dissociation step *SiH$_3$OH → *SiH$_3$ + *OH on the (111) facet of Mo; harmonic transition-state theory on rev-vdW-DF2 (remark: this method missed its lab check on barriers; it probably has a faster way to split; only an estimate, as no saddle converged); log10 of the forward rate constant in s⁻¹ (200 °C): 12.0; log10 of the forward rate constant in s⁻¹ (300 °C): 12.2; log10 of the forward rate constant in s⁻¹ (400 °C): 12.4; log10 of the backward rate constant in s⁻¹ (300 °C, per site at unit coverages): 0.7; log10 of the reaction probability per collision from the gas (300 °C): 0.0
direct CO dissociation (CO* → C* + O*) on O-covered Ru(10$\bar{1}$5) with 14.8 O adatoms per nm² before reaction, periodic surface cell of 1.35 square nanometres; harmonic transition-state theory on optB88-vdW//rev-vdW-DF2 (remark: the same calculation in rev-vdW-DF2 missed its lab check on clean surfaces' barriers; the barrier may be too high, as the path starts above the reactants' lowest state; the surface itself rearranges; the layer rearranges into a higher form than its reference, and a lower one may exist; the search may have missed a lower arrangement of the layer); log10 of the forward rate constant in s⁻¹ (200 °C): -21.2; log10 of the forward rate constant in s⁻¹ (300 °C): -15.4; log10 of the forward rate constant in s⁻¹ (400 °C): -11.4; log10 of the reaction probability per collision from the gas (300 °C, if the layer doesn't block it): -21.5